We ran rev-vdW-DF2 on the (0 1 0) surface plane of AuScBaTe3 [P21/m, No. 11] (t_film = 13.0 Å) and found that its conduction band minimum below the vacuum level is 3.76 eV.